formula & symmetry & system & method & remark & heat of formation [eV atom⁻¹] \\
\hline
titanium boride (Ti3B4) & #71 & - & PET-OMAD-S (machine-learned potential) & - & -1.00 \\
Mg4Au2In & R-3m & - & GGA-PBEsol & - & -0.39 \\
hafnium nickel germanide (Hf2NiGe2) & #12 & - & MACE-MPA-0 (machine-learned potential) & - & -0.70 \\
Ni5Cu2Au2 & Immm & - & MACE-MPA-0 (machine-learned potential) & - & 0.06 \\
AgCuAu2Sn2 intermetallic & #67 & - & PET-OMAD-S (machine-learned potential) & - & -0.11 \\
HfAu5 & C2/m & - & BLYP & doubtful: it includes the strain energy of another functional's geometry & -0.23 \\
Sb3AsS6 & Pmc21 & sheet, 1 layer & SevenNet-l3i5+D3(BJ) (machine-learned potential) & - & -0.21 \\
ordered Hg0.75Cd0.25Se0.375S0.125Te0.5 & #6 & - & TM & doubtful: it includes the strain energy of another functional's geometry & -0.17 \\
indium lanthanum selenide (InLaSe3) & #11 & - & PBEsol+D3(BJ)-ATM & doubtful: it includes the strain energy of another functional's geometry & -1.13 \\
CoNi3Si4 & Pmc21 & - & BLYP & doubtful: it includes the strain energy of another functional's geometry & -0.26 \\
Cu2GeSe2Te & #44 & - & r²SCAN & - & -0.24 \\
ordered SnS1.2Se0.8 & #12 & atomically thin sheet, 1L & PET-OMat-S+D3(BJ) (machine-learned potential) & - & -0.39 \\